r2SCAN gives orthorhombic ScCu₃Si₂ (Immm, orthorhombic) a per-atom electron population of the occupied Sc(3d) states of 2.0, a Sc 3d-band center vs. E_F (occupied states) of -2.39 eV, a per-atom electron population of the occupied Cu(3d) states of 9.7, a Cu 3d-band center vs. E_F (occupied states) of -3.55 eV, a per-atom electron population of the occupied Si(3p) states of 3.4 and a Si 3p-band center vs. E_F (occupied states) of -3.57 eV.

r2SCAN predicts that tetragonal ZrZnGe (I4/mmm, tetragonal) has a per-atom electron population of the occupied Ge(4p) states of 3.3 and a Ge 4p-band center vs. E_F (occupied states) of -3.60 eV.

r2SCAN+rVV10 gives Am4OBr6 (P63mc) a per-atom electron population of the occupied Am(6d) states of 1.1, an Am 6d-band center vs. VBM (occupied states) of -5.46 eV, a per-atom electron population of the occupied Am(5f) states of 6.9, an Am 5f-band center vs. VBM (occupied states) of -0.46 eV, a per-atom electron population of the occupied O(2p) states of 4.7 and an O 2p-band center vs. VBM (occupied states) of -4.93 eV.

r2SCAN predicts that tetragonal Sc₅PtZn₄ (P4/mmm, tetragonal) has a per-atom electron population of the occupied Sc(3d) states of 2.1, a Sc 3d-band center vs. E_F (occupied states) of -1.83 eV, a per-atom electron population of the occupied Pt(5d) states of 9.0, a Pt 5d-band center vs. E_F (occupied states) of -3.89 eV, a per-atom electron population of the occupied Zn(3d) states of 9.9 and a Zn 3d-band center vs. E_F (occupied states) of -7.25 eV.

r2SCAN predicts that tetragonal NaLaCr₂O₈ (I-4m2, tetragonal) has a per-atom electron population of the occupied O(2p) states of 4.7 and an O 2p-band center vs. VBM (occupied states) of -1.89 eV.

r2SCAN+U gives tetragonal TmCrO₄ (I4₁22, tetragonal) a per-atom electron population of the occupied Tm(5d) states of 1.1, a Tm 5d-band center vs. VBM (occupied states) of -4.72 eV, a per-atom electron population of the occupied Cr(3d) states of 3.9, a Cr 3d-band center vs. VBM (occupied states) of -4.97 eV, a per-atom electron population of the occupied O(2p) states of 4.8 and an O 2p-band center vs. VBM (occupied states) of -4.10 eV.

r2SCAN+rVV10 predicts that triclinic C₃₄H₂₆O₄ (P-1, triclinic) has a per-atom electron population of the occupied C(2p) states of 2.8, a C 2p-band center vs. VBM (occupied states) of -4.67 eV, a per-atom electron population of the occupied H(1s) states of 0.7, a H 1s-band center vs. VBM (occupied states) of -5.05 eV, a per-atom electron population of the occupied O(2p) states of 4.5 and an O 2p-band center vs. VBM (occupied states) of -3.49 eV.

r2SCAN predicts that monoclinic RbTa(PO₄)₂ (C2/m, monoclinic) has a per-atom electron population of the occupied Rb(4p) states of 6.0, a Rb 4p-band center vs. VBM (occupied states) of -7.73 eV, a per-atom electron population of the occupied Ta(5d) states of 2.3, a Ta 5d-band center vs. VBM (occupied states) of -4.88 eV, a per-atom electron population of the occupied P(3p) states of 1.1 and a P 3p-band center vs. VBM (occupied states) of -5.00 eV.

r2SCAN predicts that hexagonal Y₃RhGa₃Sn₂ (P-62m, hexagonal) has a per-atom electron population of the occupied Y(4d) states of 2.1, an Y 4d-band center vs. E_F (occupied states) of -2.62 eV, a per-atom electron population of the occupied Rh(4d) states of 8.3, a Rh 4d-band center vs. E_F (occupied states) of -2.96 eV, a per-atom electron population of the occupied Ga(4s) states of 1.1 and a Ga 4s-band center vs. E_F (occupied states) of -6.97 eV.

r2SCAN predicts that monoclinic FeCuZn₃ (P2₁/m, monoclinic) has a per-atom electron population of the occupied Fe(3d) states of 6.9, a Fe 3d-band center vs. E_F (occupied states) of -2.64 eV, a per-atom electron population of the occupied Cu(3d) states of 9.8, a Cu 3d-band center vs. E_F (occupied states) of -3.44 eV, a per-atom electron population of the occupied Zn(3d) states of 10 and a Zn 3d-band center vs. E_F (occupied states) of -7.76 eV.

r2SCAN+rVV10 predicts that Ba2CuSb2 (C2/m) has a per-atom electron population of the occupied Ba(5p) states of 6.0, a Ba 5p-band center vs. E_F (occupied states) of -14.10 eV, a per-atom electron population of the occupied Cu(3d) states of 9.8, a Cu 3d-band center vs. E_F (occupied states) of -3.22 eV, a per-atom electron population of the occupied Sb(5s) states of 1.8 and a Sb 5s-band center vs. E_F (occupied states) of -9.24 eV.

r2SCAN predicts that monoclinic Pb₃Zr₂TiO₉ (Cm, monoclinic) has a per-atom electron population of the occupied Pb(6s) states of 1.8, a Pb 6s-band center vs. VBM (occupied states) of -5.54 eV, a per-atom electron population of the occupied Pb(6p) states of 0.9, a Pb 6p-band center vs. VBM (occupied states) of -3.01 eV, a per-atom electron population of the occupied Zr(4d) states of 1.8 and a Zr 4d-band center vs. VBM (occupied states) of -3.36 eV.